## tetragonal Cr₂CoIr (I4/mmm, No. 139)
r2SCAN results
reflectance dip wavelength: 480 nm
minimum reflectance of the dip: 57 %